Calculated properties

[DD-PBE0 on HSE06 geometries] wurtzite gallium(III) nitride in P6_3mc, hexagonal, nearest-neighbor Mn_Ga–Al_Ga pair, charge 0, spin 2, about Cs symmetry, nucleus: Al with 4 N at 1.87 to 1.90 Å, part of the defect, 3.2 Å from the atom with the most spin: aluminum-27 nuclear quadrupole coupling eQV_zz/h = 0.53 MHz, spin-up minus spin-down electron count in the atom's Voronoi cell = 0.008 electrons
[PBEsol at r²SCAN's lattice] cubic yttrium(III) oxide, nearest-neighbor Hf_Y–Al_Y pair, C1 geometry, q = 0: mean Al–O distance (defect Al to 3 O neighbours) = 1.842 Å
[PBEsol] fluorinated hexagonal La2O3(0001), with 15.0 F per nm², band of the symmetric La-F stretch of F bonded to two La (mixed with the antisymmetric La-F stretch of F bonded to four La; antisymmetric La-F stretch of F bonded to three La; one mode per cell), simulation cell of 1.2 nm² (remark: such values missed their lab check in r2SCAN+rVV10; one of several forms of this termination; less sure, as it couples to atoms that were held): vibrational frequency in the harmonic approximation = 338 cm⁻¹
[r2SCAN] Pt2Si in I4/mmm, free-standing 0.81 nm thick (112) film, 4 atomic layers, 300 K, current along [1-10] (remark: not checked against measurements): G_ball/W = 5.82 G₀/nm, Sharvin conductance per unit cross section G_Sh/A = 0.553 ×10¹⁵ S/m², (G_bal/A)/(G_bal/A)_bulk = 1.03, σ/σ_bulk (same constant τ) = 0.703
[ωB97M-V/C-PCM//B3LYP-D4] the aqueous cleavage of the Si-N bond of Si(SiH3)3-NHSiH3 (a cluster model of silicon-rich nitride) by HF with H3O⁺, 3 further explicit waters, etchant at 1 mol/L, its parts already together, associative path (remark: this method missed its lab check; the change with temperature is unreliable; ωB97M-V's Si-N barriers are far below those from measured etch rates): log10(k_Eyring/s⁻¹) per bond at 80 °C with 1 mol/L pre-associated etchant = 9.8
[HISS] O vacancy close to the Si(001)/Al2O3 interface, 1.0 Å into the amorphous Al2O3 from interface 2, the lower (001) face of Si against Al2O3, at a site bonded to 2 Al + 1 Si, Fermi level at the VBM of Si, against O2 molecules (remark: one site in one model; a lower structure may be missing; not checked against measurements): ΔE_f, charge state +2 = 5.35 eV
[RPBE on r²SCAN+rVV10 geometries] single Pb atom on suspended monolayer h-BN with a six-atom nanopore (one ring missing) (remark: the same calculation in r2SCAN+rVV10 missed its lab check): depth of the deepest binding site below the free-atom energy (positive if bound) = 4.52 eV, E_TS − E_free atom for penetration through the sheet = -4.43 eV, lowest-energy-site energy with respect to an adatom on the pristine monolayer = -4.51 eV, ΔE_TS for passing through the sheet (ref. adatom on pristine sheet) = -4.41 eV
[DD-r²SCAN] 4H-silicon carbide, complex formed by a substitutional vanadium impurity at the Si site and a substitutional S impurity at the C site, most stable geometry for each charge state (remark: not checked against measurements): lowest eigenvalue of the elastic dipole tensor in charge state +1, with the Fermi level at the VBM (positive for lattice expansion) = 7.7 eV, middle eigenvalue of the elastic dipole tensor, charge state +1, E_F at the valence band maximum (positive for lattice expansion) = 25.2 eV, elastic dipole tensor, max. principal value (q = +1, E_F at VBM, > 0 for expansion) = 25.2 eV
[rev-vdW-DF2] clean aluminum (111) surface, ordered monolayer of the carboxylic acid C7H6O2 (R-COOH → RCOO* + ½ H2, R = phenyl), 3.63 × 10¹⁴ molecules/cm², 1 per cell (remark: not checked against measurements): work function Φ of the uncoated substrate = 4.25 eV
[HISS] rhombohedral lanthanum aluminum oxide in R-3c, rhombohedral, Ca_La, net spin moment: 1 μB for charge 0, 0 μB for charge -1 (remark: from an extrapolated curve; such barriers missed their lab check, and real ones can be far lower): classical hole capture barrier at charge -1 from the configuration coordinate diagram = 0.05 eV, hole capture barrier from Marcus theory (initial charge state -1) = 0.07 eV
[rev-vdW-DF2] AlHCl2* → AlCl2* + H* on η2-CuAl(001) (Al/Cu-terminated, axis convention b < c < a): Al-H bond length in the transition state (breaking bond) = 2.85 Å, imaginary frequency of the transition state (magnitude, rigid slab) = 265 cm⁻¹, net charge on the adsorbate at the saddle point (Bader partitioning) = -0.93 e, E_ZPE(TS) − E_ZPE(IS) = -0.05 eV
[HSE06//r²SCAN+rVV10] originally adsorbate-free Si(111) in the (2×2) adatom/rest-atom reconstruction, with 3.9 Cl nm⁻² added by adsorption, removal of one surface atom as SiCl4(g), cell area 1.53 nm² (remark: not checked against measurements; an upper bound): E_rem, lowest value among the sites found, any ligands sourced from the surface = 4.54 eV
[r²SCAN molecular dynamics] bare monoclinic WO3(001), recoil ejection of WO from the surface, kick along the outward normal to the group WO as a whole, which has 5 W-O bonds to the surface and whose W lies 1.65 Å below the highest atom, 1.08 nm² cell at 0 K, one trajectory after a recoil of 13.67 eV, the departing fragment being the kicked atoms with any ligands that hung on them, less any that have broken away (remark: may be off, as the trajectory didn't conserve energy well): largest surface-ward force on the departing fragment = 8.29 eV/Å, Δz at F_max for the departing fragment = 0.95 Å
[r2SCAN] fcc Cu(111) / L12 Ni3Si(111) junction, bottom layer first, 4 lower to 1 upper surface cells, strain at most 1.6%, close-packed rows parallel (remark: an idealized interface): Q_Bader/A of the lower Cu = 0.1 e/nm², net Bader charge per unit area on the top Ni3Si = -0.1 e/nm²
[r²SCAN ΔSCF on r²SCAN+rVV10 geometries] (0001) face of ruthenium with 25% of its hcp hollows filled by oxygen in a 2×2 superstructure, O atom (in C12H9Co2O6; bonded to C; O-C 1.14 Å; one of 2 alike) of reacted dicobalt hexacarbonyl tert-butylacetylene (split into C12H9Co2O6 (on O and Ru) and H (on Ru)), 0.57 nm⁻² coverage (remark: not checked against measurements; other products may be lower): ΔE_B(O 1s) + Φ(adsorbate-free surface), relative to gaseous Co2(CO)6(HC≡CtBu), O bonded to C = -1.77 eV, initial-state part of the O 1s shift (relative to O bonded to C in gaseous CCTBA, after adding the adsorbate-free surface's work function) = 0.25 eV, final-state (screening) part of the O 1s shift (relative to O bonded to C in gaseous CCTBA, after adding the adsorbate-free surface's work function) = -2.02 eV
[HISS + transition-state theory with a kT/h prefactor] near-interface Ge dangling bond (back bonds: 2 Ge, 1 O) in SiO2 on Ge(001), 0.6 Å into the Ge from interface 1, total charge 0, reaction: Ge• + HCl → Ge-Cl + H (remark: one path at one site in one model; a route with other bond changes is lower; the released atom ends up bonded, not free; an end point may not be fully relaxed; may include a change elsewhere in the stack; more than one step, with one saddle converged; not checked against measurements): base-10 logarithm of the reverse rate constant (s⁻¹) including zero-point energy at 125 °C = 2.3, base-10 logarithm of the reverse rate constant (s⁻¹) including zero-point energy at 400 °C = 6.8
[r²SCAN+rVV10] methyl-terminated OSG (SiCOH) with Me/Si ≈ 0.33 (Si30C10O55H30 cell), reaction Si-CH3 + HBr → Si-Br + CH4 of one molecule with one Si-CH3 bond, product of attack on Si (linked to 3 O, 1 C) with C leaving (linked to 3 H, 1 Si, at 109°/111°/112° to the bond), for one representative linkage of 1.83 Å (remark: the glass is a bond-switching model): distance of the molecule's bromine atom from the attacked silicon atom = 2.19 Å
[DD-r²SCAN] ZB gallium(III) arsenide, nearest-neighbor Sn_Ga–C_As pair, most stable geometry for each charge state: lowest principal value of the force dipole tensor at defect charge q = 0 (positive when it dilates the crystal) = -7.9 eV, middle principal value of the elastic dipole tensor P_ij at q = 0 (positive = expands the crystal) = -7.9 eV, maximum eigenvalue of the elastic dipole tensor P_ij for q = 0 (positive = expansive) = -7.0 eV
[r²SCAN molecular dynamics] β-Si3N4(0001) with 6.0 NH2 and 6.0 NH per nm², then modified (NH2 replaced by F: 0.7 per nm²), recoil ejection of SiF from the surface, 21.81 eV center-of-mass recoil of SiF along the outward normal, with its Si atom 2.32 Å below the highest atom and 3 Si-N bonds to the substrate, cell area 1.50 nm², T = 0 K, one trajectory: backward pull on the SiF unit 62.81 fs into the trajectory = 2.98 eV/Å, backward pull on the SiF unit 82.31 fs into the trajectory = 1.67 eV/Å, backward pull on the SiF unit 110.78 fs into the trajectory = 0.40 eV/Å, backward pull on the SiF unit 145.65 fs into the trajectory = -0.01 eV/Å
[r2SCAN] indium gallium oxide (amorphous, 3 In per 1 Ga), O atom (bonded to 4 In; 2.36 Å from the defect) at interstitial H (charge -1; as a hydroxyl; nearest metals Ga at 2.4 Å, In at 2.6 Å, In at 2.7 Å, In at 2.8 Å and In at 2.9 Å) (remark: such values missed their lab check; a learned potential made the glass; metals trap two of the electrons, and in HSE06 such forms are almost never as stable as charge +1; includes a lasting rearrangement of the glass): oxygen-17 quadrupolar coupling C_Q = 2.39 MHz, electric-field-gradient (EFG) asymmetry η = 0.84
[ωB97M-V/C-PCM//B3LYP-D4] aqueous oxidation of the Si-Si bond of SiH3-SiH3 (a cluster model of silicon) by peracetic acid with HF, 3 extra waters included explicitly, relative to the preassociated etchant at 1 M, single-step oxidation path (remark: this method missed its lab check): complexation free energy at 25 °C (reactant complex minus separated reactants) = 32.0 kJ/mol
[transition-state theory with Eckart tunneling on PW6B95-D3(BJ)//ωB97X-D3(BJ)] gas-phase conversion of Ta(CH3)3Cl2 to Ta(CH3O)(CH3)2Cl2 via protonolysis by CH3OH with release of CH4 (remark: the same calculation in ωB97M-V missed its lab check on rates): log10 of the bimolecular rate constant in cm³/(molecule·s) at 100 °C (high-pressure limit) = -19.5, log10 of the bimolecular rate constant in cm³/(molecule·s) at 200 °C (high-pressure limit) = -18.6, log10 of the bimolecular rate constant in cm³/(molecule·s) at 300 °C (high-pressure limit) = -17.9, log10 of the bimolecular rate constant in cm³/(molecule·s) at 400 °C (high-pressure limit) = -17.3
[r²SCAN on HSE06 geometries] wurtzite AlN in P63mc, Li on Al's site next to Si on Al's site, charge 0, spin 1/2, about C1 symmetry, nucleus: N with 4 Al at 1.89 to 1.90 Å, 2.88 Å from the atom with the most spin: ¹⁴N nuclear quadrupole coupling constant = 0.28 MHz, spin-up minus spin-down electron count in the atom's Voronoi cell = 0.045 electrons
[ωB97M-V//ωB97X-D3(BJ)] pre-reactive complex for gas-phase ligand exchange between TiH2Br2 and AlH3 to form TiH3Br and AlH2Br, singlet spin state (remark: not checked against measurements): H_rel (298 K, separated reactants as zero) = -149.2 kJ/mol